HISS gives a Li<sub>2</sub>Nb<sub>2</sub>Se<sub>3</sub>S(11-20) slab (space group P3m1, #156) (t<sub>film</sub> = 5.2 Å) an electron affinity of 4.23 eV.